First-principles data

compound & symmetry & system & functional & cell volume per atom [Å³ per atom] \\
\hline
Co$_3$Al$_2$ & R$\bar{3}$m & uniaxial strain ∥ [0001]: +1.6% & MACE-MPA-0 (machine-learned potential) & 12.9 \\